First-principles data

The initial uptake of MoOCl4 after the inhibitor aniline (100 Pa; a full layer wherever it stays) on clean molybdenum (110) versus OH-terminated amorphous SiO2 (4.1 OH/nm²) (precursor partial pressure 10 Pa) was studied in transition-state theory on r²SCAN+rVV10 (no better than guessing on published processes) (remark: this method missed its lab check on sticking probabilities; first steps on ideal surfaces, not a film's selectivity; one patch of a glass that a learned potential made; the slab has a lower form; this approach missed its lab check on selectivity; uptake on Mo(110) may be too high), where its log10 of the uptake rate on Mo(110) over that on SiO2 (250 °C) equals 1.2 and its log10 of the uptake rate on Mo(110) over that on SiO2 (400 °C) equals 1.8.